Computed values

* the aqueous cleavage of the Si-Si bond of Si(OH)3-SiH3 (a cluster model of silicon) by OH⁻, 3 further explicit waters, etchant at 1 mol/L, associative path: DLPNO-CCSD(T)/CBS//B3LYP-D4 plus ωB97M-V/SMD solvation (remark: this method missed its lab check) Gibbs energy of the product complex relative to the separated reactants (25 °C) -119.7 kJ/mol